| Compound | Symmetry | Theory | Result |
|---|---|---|---|
| Ca2MoNi3P4 | No. 115 | r2SCAN | maximum ρλ over the transport axes 65.9 ×10⁻¹⁶ Ω m² |
| Mn2Pd6Au | Fmmm | r2SCAN | maximum ρλ over the transport axes 11.7 ×10⁻¹⁶ Ω m² |
| CoZn13 | No. 12 | r2SCAN | maximum ρλ over the transport axes 19.5 ×10⁻¹⁶ Ω m² |
| MgCuIn4 | No. 140 | r2SCAN | maximum ρλ over the transport axes 16.4 ×10⁻¹⁶ Ω m² |
| W3Mo5 | Cmmm | r2SCAN | maximum ρλ over the transport axes 7.71 ×10⁻¹⁶ Ω m² |
| Rh3SnB | No. 127 | r2SCAN | maximum ρλ over the transport axes 114 ×10⁻¹⁶ Ω m² |
| Sc6BS5 | No. 12 | r2SCAN | maximum ρλ over the transport axes 17.0 ×10⁻¹⁶ Ω m² |
| K3NpV2Se6 | No. 12 | r2SCAN+rVV10 | maximum ρλ over the transport axes 240 ×10⁻¹⁶ Ω m²; degree of spin polarization of the current 100 % |
| Sc4Ru3Ge | No. 166 | r2SCAN | maximum ρλ over the transport axes 18.0 ×10⁻¹⁶ Ω m² |
| V2Pd6Zn | No. 69 | r2SCAN | maximum ρλ over the transport axes 20.1 ×10⁻¹⁶ Ω m² |
| Zr2AuGa | No. 123 | r2SCAN | maximum ρλ over the transport axes 25.0 ×10⁻¹⁶ Ω m² |
| Zr5Si4 | No. 193 | r2SCAN | maximum ρλ over the transport axes 34.4 ×10⁻¹⁶ Ω m² |
| Y3Pd2Zn9 | No. 71 | r2SCAN | maximum ρλ over the transport axes 30.3 ×10⁻¹⁶ Ω m² |
| IrZn2Ga | No. 194 | r2SCAN | maximum ρλ over the transport axes 13.4 ×10⁻¹⁶ Ω m² |
| ZrVTe4 | No. 10 | r2SCAN+rVV10 | maximum ρλ over the transport axes 54.3 ×10⁻¹⁶ Ω m²; degree of spin polarization of the current -22 % |
| Pt2AuZn6 | C2/m | r2SCAN | maximum ρλ over the transport axes 14.6 ×10⁻¹⁶ Ω m² |
| PdAuBi4 | No. 14 | r2SCAN+rVV10 | maximum ρλ over the transport axes 16.9 ×10⁻¹⁶ Ω m² |
| Ni2Cu5Ga | No. 55 | r2SCAN | maximum ρλ over the transport axes 15.8 ×10⁻¹⁶ Ω m² |
| V11Ir | No. 71 | r2SCAN | maximum ρλ over the transport axes 7.37 ×10⁻¹⁶ Ω m² |
| Pd2Au8In | No. 12 | r2SCAN | maximum ρλ over the transport axes 10.9 ×10⁻¹⁶ Ω m² |
| ordered Ta0.5Nb0.5Sb2 | No. 8 | r2SCAN | maximum ρλ over the transport axes 142 ×10⁻¹⁶ Ω m² |
| ScCuZn2 | No. 63 | r2SCAN | maximum ρλ over the transport axes 16.5 ×10⁻¹⁶ Ω m² |
| YTa2Ga4 | No. 139 | r2SCAN | maximum ρλ over the transport axes 21.7 ×10⁻¹⁶ Ω m² |
| Ta5Au | No. 65 | r2SCAN | maximum ρλ over the transport axes 10.9 ×10⁻¹⁶ Ω m² |